First-principles data

crystal	symmetry	case	theory	result
Zr<sub>2</sub>Zn	I4/mcm	-	r²SCAN	interband ε2 (3 eV) 13; interband ε2 (5 eV) 7.1
Cd<sub>2</sub>CoNpO<sub>6</sub>	P2<sub>1</sub>/c	-	r2SCAN+U shifted to the HSE06 gap	refractive index at long wavelengths 2.31; electronic permittivity 5.32; refractive index at 589 nm 2.43; birefringence at long wavelengths 0.048; birefringence at 589 nm 0.052; Abbe number 12
Hf3Cu4Si2	P-62m	-	r²SCAN	bulk modulus 160 GPa
Cs<sub>3</sub>Ag<sub>2</sub>PuBr<sub>9</sub>	P-3m1	-	r2SCAN+U	formation energy -1.52 eV per atom
C<sub>9</sub>H<sub>25</sub>IN<sub>3</sub>NaO	C2/m	-	r2SCAN+rVV10	nearest neighbours (O–H) 0.98 Å; nearest neighbours (C–H) 1.09 Å; nearest neighbours (C–N) 1.46 Å; nearest neighbours (Na–O) 2.33 Å; nearest neighbours (H–I) 2.50 Å
Sc<sub>6</sub>P<sub>2</sub>Te<sub>3</sub>Se	C2/m	-	r²SCAN	electrons per atom (filled shells, Te 5p) 4.7; band centre from the Fermi level (filled shells, Te 5p) -3.97 eV; electrons per atom (filled shells, Se 4p) 4.8; band centre from the Fermi level (filled shells, Se 4p) -5.12 eV
Rb2CuBr2Cl4	I4/mmm	-	HSE06	sizes of the largest moments within atomic spheres (Cu) 0.59 μB
HfIrPdAl	F-43m	Mössbauer hyperfine parameters of 193Ir	r²SCAN	isomer shift against Ir metal (Ir) 1.25 mm/s; quadrupole splitting (Ir) 0.00 mm/s
AgFe<sub>2</sub>F<sub>8</sub>	C2/m	-	r2SCAN+U	distance to the next valence band of its spin 0.25 eV
Ba<sub>2</sub>ZnZrS<sub>5</sub>	Cmc2<sub>1</sub>	-	r2SCAN+rVV10	electron density of states mass 0.99 m_e; effective density of conduction states at 300 K 2.5e+19 per cm³; distance to the next conduction band 0.24 eV; hole mass 1.5 m_e; hole density of states mass 1.6 m_e; effective density of valence states at 300 K 5e+19 per cm³
Cu3SnS4	P-43m	-	r²SCAN	absorption of a small sphere in water (400 to 700 nm) 8.3 μm²/μm³; absorption of a small sphere in water (700 to 1350 nm) 16 μm²/μm³
Ba<sub>3</sub>Ga<sub>2</sub>Se<sub>6</sub>	C2/c	-	r2SCAN+rVV10	calculated band gap 2.38 eV
C10H10LiNO3	C2	-	r2SCAN+rVV10	shear modulus 5.9 GPa; Young's modulus 15.6 GPa; Poisson ratio 0.33; density 1.46 g/cm³; hydrostatic bulk modulus 14.5 GPa; universal anisotropy index 2.6
RbAg<sub>2</sub>IrBr<sub>8</sub>	P-1	-	r2SCAN+rVV10	nearest neighbours (Ir–Br) 2.45 Å; nearest neighbours (Ag–Br) 2.60 Å; nearest neighbours (Rb–Br) 3.39 Å
C<sub>13</sub>H<sub>16</sub>O<sub>2</sub>	P-1	-	r2SCAN+rVV10	energy above hull 210 meV/atom; cohesive energy 4.74 eV/atom; density 1.38 g/cm³
Rb<sub>2</sub>MgSnCl<sub>6</sub>	Fm-3m	-	r2SCAN+rVV10	highest NQR line (Cl) 7.91 MHz